With r2SCAN+rVV10, we obtain for MoSCl (space group F-43m, No. 216) a density ρ of 4.76 g/cc, a decomposition energy (negative if stable) of -40 meV per atom and a cohesive energy of 4.60 eV per atom.
Calculations on rock-salt lanthanum monoxide with r2SCAN+rVV10 yield a V/N of 16.9 Å³ per atom.
With r2SCAN, we obtain for magnesium silicide (Mg3Si2) (space group R-3c, No. 167) a V/N of 19.7 Å³ per atom.
Calculations on silver arsenide (AgAs2) (space group Pca2_1, No. 29) with AMSET without the carriers' screening of phonons (r2SCAN's bands fitted to HSE06's, with spin-orbit coupling) yield an AMSET thermopower at n = 10¹⁹ cm⁻³ and T = 600 K of -432 uV/K, a Fröhlich scattering rate for electrons in the pristine material at 600 K of 28.9 per ps, a Fröhlich scattering fraction for electrons in the impurity-free crystal at 600 K of 69 % and an electrical conductivity at an electron concentration of 10¹⁹ cm⁻³ and 600 K (AMSET) of 69 S/cm.